Crystal; Case; Method; Mean bond length from Ru to the ligand's phosphoryl O [Å]; Mean bond length from Ru to water [Å]; Number of hydrogen bonds donated to the outer waters; Number of hydrogen bonds accepted from the outer waters
aqueous species Ru(HPO4)(H2O)5⁺; "octahedral, doublet, ligand bound by 1 phosphoryl O, protonated at phosphoryl O; ligand, in any protonation state: phosphate"; B3LYP-D4/C-PCM with 12 explicit outer waters; 2.033; 2.065; 9; 5